Relaxed structures from a DFT study of these cases:
- an O vacancy with 2 N in place of 2 O beside it near the interface of amorphous Al2O3 on monolayer MoS2
- an O vacancy near the interface of amorphous Al2O3 on monolayer MoS2

They can include metastable forms and reference structures, such as a clean host or a free molecule. Learned potentials proposed many of the starting structures, and made any amorphous part.

A periodic cell (Al60H8Mo16N2O91S32, charge +4), relaxed in r2SCAN+rVV10:
209
Lattice="12.6898 0 0 0 10.9897 0 0 0 19.6064" pbc="T T T"
S 1.151 1.262 1.631
S 4.326 1.275 1.565
S 7.504 1.281 1.572
S 10.679 1.277 1.585
S 2.749 4.029 1.569
S 5.921 4.03 1.564
S 9.093 4.03 1.58
S 12.262 4.03 1.577
S 1.152 6.776 1.57
S 4.34 6.769 1.557
S 7.51 6.767 1.577
S 10.67 6.776 1.593
S 2.74 9.515 1.576
S 5.92 9.519 1.565
S 9.092 9.52 1.573
S 12.24 9.506 1.611
Mo 12.251 0.35 3.147
Mo 2.749 0.356 3.133
Mo 5.91 0.362 3.119
Mo 9.084 0.361 3.128
Mo 1.168 3.122 3.139
Mo 4.337 3.111 3.119
Mo 7.5 3.118 3.124
Mo 10.677 3.117 3.139
Mo 2.747 5.866 3.114
Mo 5.915 5.858 3.123
Mo 9.091 5.853 3.141
Mo 12.265 5.86 3.137
Mo 1.154 8.597 3.134
Mo 4.341 8.594 3.116
Mo 7.5 8.607 3.117
Mo 10.658 8.602 3.151
S 1.155 1.281 4.672
S 4.333 1.279 4.671
S 7.492 1.283 4.672
S 10.667 1.281 4.682
S 2.761 4.048 4.656
S 5.916 4.029 4.676
S 9.087 4.022 4.688
S 12.271 4.034 4.666
S 1.166 6.769 4.676
S 4.338 6.773 4.675
S 7.499 6.781 4.683
S 10.672 6.771 4.703
S 2.759 9.499 4.669
S 5.916 9.519 4.673
S 9.065 9.524 4.682
S 12.256 9.509 4.69
H 1.925 10.85 6.544
H 8.573 1.506 6.885
H 8.278 7.311 6.979
O 11.204 3.519 7.224
H 3.178 2.488 7.321
O 2.197 2.818 7.316
O 2.152 0.108 7.447
O 10.553 9.504 7.417
O 12.242 0.818 7.698
O 9.12 1.554 7.674
O 4.642 2.277 7.755
O 0.719 8.994 7.791
Al 10.86 1.984 7.893
N 0.888 5.519 7.913
O 8.465 7.3 7.94
O 3.931 5.042 7.971
O 6.675 4.796 8.094
Al 12.04 10.082 8.113
Al 1.194 1.545 8.16
Al 2.29 4.368 8.229
Al 0.987 7.29 8.25
Al 12.192 4.385 8.335
Al 10.015 8.179 8.268
Al 5.272 3.811 8.397
O 2.75 7.784 8.392
O 4.406 10.097 8.417
Al 2.496 9.615 8.481
O 5.603 7.379 8.591
Al 5.03 0.825 8.669
Al 7.065 6.314 8.732
Al 4.002 6.605 8.763
O 6.692 1.21 9.109
O 0.324 2.916 9.13
N 11.112 7.25 9.312
Al 8.433 1.511 9.376
Al 5.391 8.954 9.388
O 2.125 1.317 9.651
O 10.463 1.954 9.672
O 12.568 7.497 9.781
O 11.35 4.603 9.877
O 11.861 10.07 9.908
O 2.571 4.031 9.964
O 9.112 0.006 10.085
O 5.189 3.606 10.196
O 1.946 9.88 10.204
O 6.725 9.466 10.335
O 4.664 0.784 10.456
Al 1.562 2.747 10.543
O 3.71 6.303 10.489
O 7.487 6.407 10.453
Al 10.826 0.309 10.723
O 7.862 2.633 10.666
Al 11.536 3.003 10.744
Al 11.335 6.12 10.711
Al 2.953 0.376 10.936
Al 6.045 2.059 10.869
O 4.433 8.764 10.854
Al 0.379 9.042 10.874
Al 3.876 4.6 11.095
Al 8.055 10.205 11.201
O 12.188 1.3 11.356
Al 3.279 7.664 11.588
O 0.365 3.414 11.739
Al 8.594 7.246 11.669
O 9.083 8.874 11.79
Al 5.433 10.067 11.808
Al 6.61 5.694 11.851
O 9.954 6.188 11.869
O 1.543 7.913 11.862
O 6.86 0.276 12.063
O 2.359 1.833 12.054
Al 8.599 3.212 12.118
O 10.346 3.514 12.083
O 12.324 5.815 12.185
O 11.935 8.633 12.285
O 5.093 5.097 12.37
O 3.724 10.551 12.398
O 10.266 10.931 12.463
O 5.651 2.398 12.629
O 2.683 4.482 12.56
O 7.479 4.42 12.726
Al 0.488 1.721 12.806
O 7.439 6.888 12.924
Al 0.281 7.284 13.044
Al 0.802 4.556 13.057
Al 10.69 4.995 13.079
O 5.978 9.11 13.22
Al 10.473 9.278 13.162
O 8.552 1.93 13.283
O 3.772 7.271 13.286
O 1.152 0.164 13.629
Al 2.967 2.821 13.595
Al 10.072 1.177 13.695
Al 6.831 1.353 13.674
Al 5.824 3.904 13.739
Al 2.897 10.94 13.845
O 11.767 1.663 14.04
Al 3.19 5.705 13.982
O 1.366 6.019 14.029
O 1.233 2.987 14.075
Al 4.667 8.496 14.202
O 11.958 4.481 14.254
O 9.406 4.978 14.313
Al 7.816 5.793 14.255
O 4.07 3.99 14.487
O 9.22 8.714 14.479
O 3.465 1.408 14.647
O 11.905 7.275 14.558
O 11.477 9.863 14.738
O 6.689 0.011 14.845
Al 7.226 9.244 14.81
O 6.594 2.717 14.868
O 6.26 5.329 14.896
O 3.386 9.601 14.898
Al 0.013 0.108 14.988
O 9.565 0.537 15.217
Al 12.356 2.957 15.348
O 5.77 8.337 15.541
Al 12.489 5.784 15.625
O 3.401 5.987 15.797
O 8.178 6.668 15.824
Al 9.816 7.284 15.813
Al 12.316 8.493 15.88
Al 9.673 4.487 16.059
O 0.877 9.78 16.112
Al 9.767 9.941 16.069
O 0.273 1.413 16.19
O 10.565 2.955 16.194
Al 4.187 4.454 16.261
Al 3.828 1.558 16.406
O 0.432 4.258 16.421
O 10.766 5.839 16.369
O 0.729 7.139 16.549
Al 2.608 9.652 16.484
O 8.006 9.723 16.461
Al 6.764 2.857 16.634
Al 6.813 0.131 16.685
Al 9.609 1.537 16.671
Al 6.819 5.61 16.707
O 10.703 8.514 16.716
O 3.1 3.135 16.823
O 8.096 4.24 16.8
O 5.476 1.425 16.915
O 5.649 4.19 17.125
Al 2.386 6.741 17.088
O 2.748 0.32 17.189
O 7.921 1.547 17.151
Al 5.297 8.2 17.234
O 3.369 8.275 17.316
O 10.337 0.14 17.486
Al 1.094 0.916 17.644
Al 1.706 3.96 17.583
O 5.695 9.913 17.722
O 6.042 6.776 17.761
H 11.107 0.029 18.072
O 2.335 5.427 18.205
H 5.095 10.409 18.289
O 1.187 2.511 18.526
H 0.197 9.976 18.719
O 0.14 10.933 18.705
H 0.56 2.607 19.254

A periodic cell (Al60H8Mo16N2O91S32, charge +3, net moment 1 μB), relaxed in r2SCAN+rVV10:
209
Lattice="12.6898 0 0 0 10.9897 0 0 0 19.6064" pbc="T T T"
S 3.588 1.847 1.542
S 6.757 1.842 1.538
S 9.923 1.84 1.547
S 5.167 4.585 1.541
S 8.337 4.589 1.538
S 11.517 4.589 1.537
S 0.411 7.338 1.531
S 3.589 7.325 1.539
S 6.75 7.337 1.544
S 9.912 7.345 1.542
S 5.176 10.079 1.546
S 0.38 1.85 1.615
S 1.986 4.587 1.56
S 2.01 10.075 1.561
S 8.337 10.08 1.551
S 11.478 10.076 1.567
Mo 2.004 0.93 3.101
Mo 5.172 0.926 3.096
Mo 8.334 0.926 3.101
Mo 11.497 0.913 3.12
Mo 0.4 3.693 3.135
Mo 3.585 3.673 3.109
Mo 6.754 3.672 3.1
Mo 9.929 3.684 3.098
Mo 1.996 6.425 3.102
Mo 5.17 6.413 3.101
Mo 8.333 6.417 3.096
Mo 11.51 6.425 3.083
Mo 0.392 9.16 3.099
Mo 3.599 9.152 3.098
Mo 6.756 9.165 3.109
Mo 9.913 9.165 3.121
S 3.592 1.833 4.645
S 9.922 1.855 4.646
S 11.499 4.624 4.647
S 1.995 10.066 4.617
S 0.408 1.836 4.67
S 6.751 1.843 4.661
S 1.998 4.606 4.669
S 5.175 4.584 4.66
S 8.34 4.588 4.658
S 0.402 7.33 4.651
S 3.589 7.329 4.661
S 6.751 7.33 4.661
S 9.922 7.324 4.656
S 5.17 10.086 4.66
S 8.331 10.088 4.675
S 11.507 10.071 4.672
H 2.172 10.756 6.589
H 8.808 6.622 6.852
H 8.849 0.735 6.968
O 11.457 3.344 7.134
H 3.182 2.253 7.32
O 2.232 2.614 7.386
O 2.322 10.964 7.53
O 9.271 1.274 7.639
O 4.766 2.056 7.719
O 8.522 6.897 7.735
O 10.478 9.246 7.729
O 12.267 0.592 7.846
Al 10.957 1.866 7.849
O 6.789 4.458 7.914
O 4.032 4.855 7.946
N 1.008 5.385 7.91
O 0.819 8.858 7.856
Al 1.205 1.334 8.229
Al 2.405 4.19 8.213
Al 5.363 3.593 8.32
Al 12.254 4.275 8.338
O 2.916 7.623 8.322
Al 12.036 9.803 8.251
Al 1.119 7.179 8.356
Al 2.7 9.437 8.445
O 4.717 9.89 8.396
O 5.776 7.108 8.489
Al 9.262 8.362 8.53
Al 5.25 0.643 8.622
Al 7.2 5.96 8.562
Al 4.157 6.441 8.693
O 6.917 1.005 9.138
O 0.358 2.833 9.214
Al 5.856 8.744 9.175
O 7.644 9.045 9.253
Al 8.694 1.512 9.385
O 10.411 2.283 9.5
O 2.031 1.104 9.765
O 11.513 4.817 9.849
O 2.691 3.884 9.949
O 0.303 7.253 9.933
N 9.991 7.619 10.067
O 12.184 9.842 10.064
O 9.48 0.046 10.196
O 5.336 3.486 10.153
O 2.353 9.619 10.211
O 4.735 0.793 10.347
O 7.586 5.977 10.312
O 3.917 6.192 10.452
Al 1.666 2.631 10.568
O 7.961 2.512 10.685
Al 11.596 2.984 10.669
Al 8.273 9.915 10.714
Al 6.188 1.922 10.792
Al 11.606 6.366 10.768
O 5.12 8.556 10.824
Al 3.132 0.251 10.898
Al 0.746 8.752 10.885
Al 4.025 4.457 11.049
Al 11.082 10.856 10.987
O 9.387 8.558 11.266
O 12.094 1.222 11.409
Al 8.869 6.835 11.356
Al 3.653 7.61 11.532
O 7.046 10.665 11.668
O 0.479 3.241 11.771
Al 6.775 5.441 11.784
O 1.948 7.857 12.019
Al 5.608 9.781 12.049
O 2.523 1.667 12.071
Al 8.777 3.015 12.12
O 10.483 3.436 12.055
O 10.282 6.123 12.08
O 12.648 5.704 12.216
O 12.268 8.391 12.333
O 3.919 10.321 12.345
O 5.256 4.858 12.367
O 2.866 4.288 12.523
O 5.968 2.079 12.623
O 7.649 4.211 12.739
O 7.703 6.69 12.713
O 10.534 10.46 12.657
Al 0.592 1.579 12.795
Al 1.009 4.412 13.053
Al 10.908 4.838 13.098
Al 0.678 7.102 13.108
O 8.784 1.612 13.179
O 4.118 7.082 13.195
O 6.179 8.863 13.417
Al 10.993 8.931 13.466
Al 3.126 2.637 13.619
O 1.327 10.974 13.61
Al 10.285 0.863 13.717
Al 7.106 1.251 13.784
Al 6.024 3.753 13.771
Al 3.08 10.7 13.813
Al 3.513 5.506 13.883
O 11.942 1.474 14.086
O 1.398 2.814 14.086
O 1.673 5.81 14.088
Al 8.056 5.674 14.151
O 12.175 4.349 14.285
O 9.586 4.75 14.317
Al 4.872 8.148 14.378
O 4.251 3.82 14.506
O 9.565 8.431 14.493
O 3.683 1.176 14.593
O 12.279 7.218 14.616
O 6.495 5.225 14.817
O 6.95 10.848 14.847
O 6.863 2.602 14.889
Al 7.413 9.072 14.878
O 3.602 9.372 14.891
O 11.73 9.735 14.946
Al 0.303 10.941 15.057
O 9.766 0.382 15.284
Al 12.549 2.799 15.371
Al 0.027 5.632 15.647
O 3.822 6.037 15.626
O 6 8.225 15.702
O 8.357 6.532 15.776
Al 9.985 7.154 15.877
Al 9.86 4.335 16.053
Al 12.598 8.324 16.05
O 1.182 9.594 16.113
O 0.532 1.269 16.228
O 10.781 2.817 16.235
Al 10.051 9.807 16.17
Al 4.081 1.366 16.347
O 10.966 5.705 16.327
Al 4.25 4.398 16.41
O 0.625 4.1 16.469
Al 2.895 9.5 16.519
O 8.268 9.553 16.459
Al 7.003 5.464 16.647
Al 9.842 1.398 16.73
Al 6.968 2.725 16.669
O 3.279 2.877 16.714
O 1.002 6.926 16.652
Al 7.067 10.968 16.732
O 8.286 4.104 16.813
O 10.931 8.331 16.805
O 5.722 1.257 16.878
Al 2.73 6.622 16.944
O 5.817 4.05 17.048
O 3.021 0.154 17.189
O 8.145 1.408 17.185
O 3.644 8.134 17.367
Al 5.576 8.051 17.39
O 10.573 0.001 17.548
Al 1.95 3.713 17.527
Al 1.383 0.767 17.676
O 2.971 5.105 17.777
O 6.28 6.575 17.797
O 6.016 9.764 17.845
H 11.366 10.852 18.113
O 1.519 2.339 18.562
H 5.557 10.212 18.568
O 0.332 10.744 18.58
H 0.593 10.164 19.298
H 0.977 2.354 19.38

A periodic cell (Al60H8Mo16N2O91S32, charge +2, net moment 2 μB), relaxed in r2SCAN+rVV10:
209
Lattice="12.6898 0 0 0 10.9897 0 0 0 19.6064" pbc="T T T"
S 3.523 1.72 1.519
S 6.689 1.717 1.511
S 9.856 1.715 1.513
S 1.924 4.468 1.529
S 5.1 4.462 1.512
S 8.267 4.465 1.503
S 11.451 4.466 1.499
S 0.346 7.22 1.497
S 3.524 7.209 1.513
S 6.682 7.214 1.516
S 9.843 7.224 1.506
S 1.945 9.953 1.542
S 5.105 9.955 1.525
S 8.268 9.958 1.519
S 11.418 9.957 1.532
S 0.32 1.728 1.578
Mo 11.444 6.304 3.044
Mo 1.936 0.808 3.079
Mo 5.107 0.803 3.074
Mo 8.27 0.803 3.074
Mo 11.431 0.797 3.088
Mo 3.519 3.55 3.081
Mo 6.689 3.548 3.07
Mo 0.334 3.57 3.098
Mo 9.862 3.559 3.061
Mo 1.929 6.305 3.069
Mo 5.103 6.29 3.074
Mo 8.267 6.293 3.064
Mo 0.326 9.037 3.072
Mo 3.528 9.031 3.081
Mo 6.69 9.041 3.081
Mo 9.847 9.045 3.085
S 0.339 1.722 4.642
S 3.527 1.711 4.623
S 6.69 1.72 4.635
S 9.854 1.735 4.621
S 1.929 4.486 4.64
S 5.109 4.459 4.633
S 8.276 4.463 4.625
S 11.431 4.504 4.608
S 0.333 7.204 4.617
S 3.519 7.203 4.636
S 6.686 7.205 4.632
S 9.857 7.203 4.622
S 1.919 9.946 4.605
S 5.106 9.962 4.639
S 8.268 9.965 4.644
S 11.438 9.953 4.642
H 1.932 10.393 6.72
H 8.684 6.842 6.817
O 11.444 3.324 7.146
H 3.25 2.226 7.296
O 2.292 2.552 7.381
H 9.421 0.136 7.522
O 0.363 8.644 7.578
O 2.242 10.751 7.576
O 9.362 1.111 7.67
O 4.826 2.098 7.727
O 8.379 7.084 7.703
O 12.296 0.571 7.841
O 10.224 9.54 7.841
Al 10.992 1.839 7.875
O 6.795 4.548 7.906
N 1.044 5.381 7.923
O 4.027 4.906 7.954
Al 1.249 1.268 8.232
Al 2.439 4.14 8.225
O 2.867 7.733 8.246
Al 11.92 9.786 8.207
Al 5.39 3.659 8.325
Al 12.292 4.228 8.323
Al 1.049 7.243 8.289
O 5.731 7.177 8.544
O 4.851 9.931 8.451
Al 7.178 6.045 8.58
Al 9.249 8.384 8.638
Al 3.052 9.495 8.57
Al 5.347 0.715 8.653
Al 4.094 6.514 8.688
O 6.982 1.054 9.165
O 0.461 2.816 9.158
Al 5.954 8.759 9.312
Al 8.753 1.495 9.413
O 10.497 2.252 9.547
O 7.709 9.038 9.542
O 2.122 1.086 9.75
N 10.159 7.33 9.835
O 11.615 4.742 9.859
O 0.396 7.243 9.945
O 2.743 3.887 9.954
O 12.19 9.852 10.03
O 5.369 3.545 10.145
O 9.494 0.068 10.285
O 7.63 6.121 10.302
O 2.487 9.588 10.262
O 4.789 0.84 10.36
O 3.821 6.3 10.445
Al 1.713 2.621 10.558
O 8.023 2.57 10.677
Al 11.67 3.018 10.698
Al 11.626 6.329 10.7
Al 6.241 1.991 10.815
Al 3.197 0.301 10.944
O 5.129 8.635 10.889
Al 0.69 8.746 10.914
Al 11.164 10.984 10.941
Al 4.06 4.549 11.047
Al 8.34 9.985 11.014
O 12.283 1.27 11.334
Al 8.984 7.066 11.364
Al 3.582 7.737 11.546
O 0.552 3.302 11.759
Al 6.867 5.55 11.781
O 7.026 10.861 11.781
O 9.264 8.764 11.871
O 2.574 1.719 12.063
Al 8.822 3.088 12.117
O 10.549 3.447 12.083
O 10.302 6.143 12.057
O 1.878 7.963 12.103
Al 5.632 9.867 12.104
O 12.648 5.723 12.218
O 5.317 4.975 12.322
O 12.147 8.393 12.31
O 3.947 10.392 12.387
O 2.917 4.357 12.518
O 5.958 2.194 12.623
O 10.667 10.689 12.628
O 7.689 4.273 12.73
O 7.775 6.75 12.728
Al 0.661 1.639 12.805
Al 1.05 4.468 13.054
Al 10.957 4.896 13.099
Al 0.589 7.151 13.132
O 8.791 1.697 13.186
O 4.103 7.172 13.19
Al 10.662 9.005 13.191
O 6.228 8.907 13.417
O 1.351 0.046 13.607
Al 3.185 2.707 13.609
Al 10.314 1.002 13.728
Al 6.06 3.828 13.748
Al 7.107 1.294 13.754
Al 3.092 10.757 13.848
Al 3.514 5.592 13.879
O 11.982 1.568 14.063
O 1.457 2.873 14.08
Al 8.102 5.727 14.145
O 1.686 5.872 14.073
O 12.209 4.382 14.3
O 9.631 4.799 14.321
Al 4.914 8.204 14.372
O 4.287 3.899 14.495
O 3.717 1.24 14.591
O 12.235 7.171 14.646
O 9.479 8.561 14.557
O 6.534 5.283 14.81
O 6.974 10.898 14.841
O 6.868 2.649 14.874
Al 7.487 9.114 14.887
O 3.642 9.43 14.903
O 11.698 9.737 14.883
Al 0.264 10.951 15.012
O 9.783 0.447 15.262
Al 12.575 2.839 15.37
O 3.837 6.094 15.624
Al 0.027 5.659 15.682
O 6.042 8.264 15.695
O 8.402 6.563 15.785
Al 10.028 7.179 15.895
Al 12.576 8.371 15.983
Al 9.876 4.367 16.06
O 1.185 9.622 16.063
Al 10.071 9.836 16.096
O 0.528 1.283 16.198
O 10.796 2.848 16.233
Al 4.099 1.409 16.347
Al 4.271 4.449 16.391
O 10.979 5.718 16.387
O 0.645 4.126 16.486
Al 2.892 9.532 16.508
O 8.283 9.635 16.495
Al 7.028 5.511 16.637
O 1.012 6.974 16.643
Al 7.085 0.028 16.727
Al 9.855 1.426 16.728
Al 6.984 2.772 16.651
O 3.304 2.925 16.709
O 8.299 4.143 16.81
O 10.946 8.372 16.803
O 5.737 1.304 16.882
Al 2.735 6.667 16.939
O 5.834 4.101 17.036
O 3.024 0.192 17.168
O 8.159 1.462 17.184
Al 5.593 8.097 17.375
O 3.652 8.177 17.364
O 10.599 0.027 17.513
Al 1.978 3.748 17.535
Al 1.379 0.789 17.642
O 2.986 5.15 17.774
O 6.299 6.622 17.789
O 6.009 9.812 17.835
H 11.379 10.86 18.086
O 1.527 2.356 18.545
H 5.525 10.263 18.539
O 0.357 10.752 18.562
H 0.637 10.162 19.264
H 0.976 2.363 19.354

A periodic cell (Al60H8Mo16N2O91S32), relaxed in r2SCAN+rVV10:
209
Lattice="12.6898 0 0 0 10.9897 0 0 0 19.6064" pbc="T T T"
S 3.634 1.658 1.52
S 6.804 1.659 1.525
S 9.972 1.659 1.534
S 2.033 4.411 1.537
S 5.219 4.403 1.517
S 8.387 4.408 1.524
S 11.564 4.407 1.522
S 3.634 7.149 1.517
S 0.456 7.157 1.511
S 6.801 7.154 1.524
S 9.961 7.163 1.526
S 2.057 9.895 1.536
S 5.219 9.898 1.529
S 8.386 9.898 1.531
S 11.528 9.898 1.544
S 0.429 1.673 1.598
Mo 2.05 0.748 3.083
Mo 5.216 0.744 3.082
Mo 8.383 0.74 3.085
Mo 11.548 0.734 3.104
Mo 0.451 3.513 3.116
Mo 3.632 3.491 3.078
Mo 6.802 3.491 3.084
Mo 9.978 3.503 3.084
Mo 2.043 6.245 3.08
Mo 5.215 6.231 3.077
Mo 8.381 6.236 3.083
Mo 11.559 6.243 3.067
Mo 0.442 8.982 3.074
Mo 3.641 8.973 3.082
Mo 6.803 8.982 3.088
Mo 9.964 8.986 3.103
S 3.635 1.659 4.633
S 6.799 1.661 4.646
S 9.97 1.67 4.636
S 2.055 4.424 4.647
S 5.215 4.402 4.641
S 8.387 4.407 4.647
S 11.551 4.44 4.641
S 3.633 7.145 4.643
S 6.79 7.147 4.639
S 9.975 7.145 4.641
S 0.452 7.156 4.635
S 2.038 9.884 4.606
S 5.216 9.901 4.644
S 0.458 1.662 4.657
S 8.379 9.902 4.658
S 11.559 9.89 4.657
H 2.109 10.719 6.587
H 8.738 1.391 6.935
H 8.782 6.647 6.897
O 11.373 3.37 7.267
H 3.22 2.307 7.354
O 2.255 2.642 7.389
O 2.299 10.951 7.511
O 8.282 7.105 7.585
O 9.27 1.443 7.731
O 4.757 2.105 7.737
O 10.418 9.307 7.726
O 12.293 0.594 7.809
O 6.756 4.536 7.918
N 1.002 5.399 7.884
O 0.769 8.849 7.894
Al 11.01 1.862 7.968
O 4.01 4.89 7.992
Al 1.233 1.357 8.221
Al 2.352 4.246 8.24
O 2.86 7.651 8.318
Al 11.985 9.802 8.255
Al 5.348 3.648 8.366
Al 12.314 4.32 8.365
Al 1.06 7.122 8.406
O 4.718 9.935 8.396
O 5.685 7.163 8.496
Al 2.582 9.423 8.467
Al 5.202 0.673 8.643
Al 7.147 6.064 8.557
Al 9.333 8.277 8.598
Al 4.088 6.484 8.73
O 6.863 1.061 9.126
O 0.41 2.812 9.2
Al 5.824 8.777 9.213
Al 8.619 1.419 9.427
O 7.593 9.001 9.438
O 2.079 1.101 9.745
O 10.605 1.934 9.728
N 10.04 7.245 9.823
O 11.54 4.674 9.918
O 2.722 3.871 9.973
O 0.25 7.277 9.982
O 12.107 9.954 10.053
O 5.343 3.51 10.188
O 2.325 9.601 10.25
O 9.363 10.948 10.166
O 7.487 6.093 10.297
O 4.711 0.799 10.38
O 3.804 6.274 10.491
Al 1.687 2.619 10.577
Al 11.424 6.345 10.609
O 8 2.523 10.68
Al 11.708 3.018 10.738
Al 11.057 0.208 10.813
Al 6.19 1.914 10.826
O 5.028 8.645 10.835
Al 3.104 0.245 10.909
Al 0.552 8.786 10.922
Al 8.194 9.915 10.884
Al 4.02 4.526 11.062
Al 8.911 7.05 11.264
O 12.344 1.261 11.419
Al 3.499 7.75 11.526
O 6.936 10.899 11.655
O 0.553 3.329 11.792
Al 6.788 5.548 11.783
O 9.021 8.765 11.889
Al 5.55 9.899 12.006
O 2.542 1.706 12.091
Al 8.8 3.088 12.108
O 10.532 3.426 12.098
O 10.197 6.172 12.124
O 1.787 7.963 12.099
O 12.552 5.726 12.264
O 12.055 8.445 12.349
O 5.258 4.959 12.371
O 3.856 10.352 12.371
O 10.577 10.734 12.538
O 5.926 2.179 12.642
O 2.876 4.369 12.554
O 7.648 4.263 12.711
O 7.688 6.745 12.718
Al 0.669 1.639 12.848
Al 10.452 9.008 12.96
Al 1.007 4.496 13.074
Al 10.939 4.91 13.08
Al 0.48 7.182 13.119
O 8.764 1.709 13.195
O 4.048 7.205 13.187
O 6.184 8.993 13.354
Al 3.161 2.722 13.617
O 1.344 0.056 13.685
Al 10.303 0.999 13.711
Al 7.09 1.319 13.763
Al 6.036 3.832 13.75
Al 3.482 5.614 13.874
Al 3.077 10.78 13.851
O 11.972 1.562 14.112
O 1.442 2.884 14.118
Al 8.102 5.718 14.095
O 1.634 5.894 14.106
O 12.183 4.385 14.323
O 9.609 4.753 14.314
Al 4.903 8.264 14.307
O 4.272 3.898 14.515
O 9.492 8.622 14.506
O 3.716 1.254 14.601
O 12.186 7.209 14.689
O 6.545 5.276 14.814
Al 7.497 9.135 14.828
O 6.964 10.915 14.829
O 6.849 2.663 14.889
O 3.638 9.46 14.914
Al 0.256 0.028 15.077
O 11.711 9.826 15.051
O 9.758 0.476 15.259
Al 12.566 2.869 15.391
O 3.818 6.088 15.625
O 6.048 8.259 15.623
Al 0.041 5.686 15.671
O 8.444 6.575 15.723
Al 10.085 7.187 15.805
Al 12.557 8.427 16.013
Al 9.877 4.382 16.051
Al 10.084 9.849 16.071
O 1.195 9.665 16.195
O 0.55 1.341 16.251
Al 4.106 1.427 16.348
O 10.798 2.865 16.27
Al 4.278 4.457 16.378
O 10.987 5.719 16.378
O 0.651 4.156 16.504
Al 2.916 9.549 16.524
O 8.279 9.646 16.462
Al 7.056 5.531 16.602
Al 7.095 0.041 16.698
Al 9.846 1.444 16.721
Al 6.982 2.795 16.659
O 3.316 2.939 16.731
O 1.015 7.01 16.655
O 8.304 4.16 16.82
O 10.91 8.365 16.821
O 5.741 1.317 16.89
Al 2.733 6.677 16.935
O 5.837 4.127 17.047
O 3.058 0.207 17.202
O 8.152 1.48 17.188
Al 5.614 8.104 17.309
O 3.679 8.18 17.357
O 10.567 0.053 17.539
Al 1.983 3.763 17.541
Al 1.403 0.789 17.666
O 2.982 5.171 17.793
O 6.347 6.654 17.756
O 6.008 9.819 17.787
H 11.361 10.925 18.093
H 5.48 10.279 18.45
O 1.555 2.369 18.564
O 0.382 10.853 18.7
H 0.557 9.957 18.99
H 1.024 2.369 19.384
